First-principles data

| Crystal | Symmetry | Functional | r2SCAN electronic dielectric constant | experiment |
|---|---|---|---|---|
| β-B2O3 | Cmc21 | r²SCAN | 2.89 | - |
| perovskite DyGaO3 | - | r²SCAN | 4.21 | - |
| InAsSe | Pnma | r²SCAN | 8.48 | - |
| P4Se5 | Pna21 | r²SCAN | 6.40 | - |
| BaSrCaMoO6 | F-43m | r²SCAN | 4.37 | - |
| SbPO4 | P2_1/m | r²SCAN | 3.48 | - |
| Mg6GeO8 | Fm-3m | r²SCAN | 2.99 | - |
| Cu2MgSiSeS3 | Pmn2_1 | r²SCAN | 6.32 | - |
| AgInI4 | I-4 | r²SCAN | 4.39 | - |
| LiBeAs | P4/nmm | r²SCAN | 8.09 | - |
| SrAl2O4 | C2 | r²SCAN | 2.75 | - |
| Si2Se | Cmcm | r²SCAN | 7.89 | - |
| MgAl2GeN4 | I-42m | r²SCAN | 4.49 | - |
| PbGa2O4 | Ama2 | r²SCAN | 3.86 | - |
| KCu2NbS4 | Ama2 | r²SCAN | 4.96 | - |
| Na3InF6 | P2_1/c | r²SCAN | 1.97 | - |
| Cu2MgSiTe3S | Cm | r²SCAN | 8.49 | - |
| Al2TeS2 | Cc | r²SCAN | 5.64 | - |
| tetragonal KN3 | I4/mcm | r²SCAN | 2.48 | electronic permittivity 2.3 |
| ZnAl4As4Se | R3m | r²SCAN | 7.87 | - |
| In2GeTe | I-42d | r²SCAN | 14.20 | - |
| spinel ZnIn2O4 | Fd-3m | r²SCAN | 4.20 | - |
| KGeON | Pca2_1 | r²SCAN | 3.36 | - |
| K2NaInSb2 | Cmce | r²SCAN | 7.75 | - |
| MgSnP2 | I-42d | r²SCAN | 8.12 | - |
| RuAsP | P2/m | r²SCAN | 18.57 | - |
| P4O6S4 | I-4c2 | r²SCAN | 2.92 | - |
| CuCd2GaTe4 | I-42m | r²SCAN | 9.47 | - |
| Zn3Al2S6 | R3 | r²SCAN | 4.88 | - |
| Ca3Bi2Te6 | R-3m | r²SCAN | 10.29 | - |
| Ba3Zr2O7 | I4/mmm | r²SCAN | 4.27 | - |
| orthorhombic perovskite TbRhO3 | - | r²SCAN | 8.45 | - |